Calculated properties

crystal; system; method; remark; vacuum-aligned CBM at the Gamma point (top-side vacuum reference) [eV]; CBM weight on layer 1 from the bottom [%]; CBM weight on layer 2 from the bottom [%]
bilayer MgCl2 stacked AbC AcB with one layer rotated in plane by 180°; atomic planes listed from the bottom, A/B/C for anions and a/b/c for cations; HSE06 on r2SCAN+rVV10 geometries; "not checked against measurements; the conduction edge is a shallow state that may depend on the vacuum's width"; -1.797; 51; 49